First-principles data

aqueous species Bi(C$_{2}$O$_{4}$)(H$_{2}$O)$_{6}$⁺, square antiprismatic, singlet, ligand bound by 2 carboxyl O; ligand, in any protonation state: oxalate; ωB97M-V/SMD//B3LYP-D4 with no outer waters; lowest Wiberg bond order from Bi to the ligand's carboxyl O: 0.34; highest Wiberg bond order from Bi to the ligand's carboxyl O: 0.37; lowest Wiberg bond order from Bi to water: 0.14; highest Wiberg bond order from Bi to water: 0.24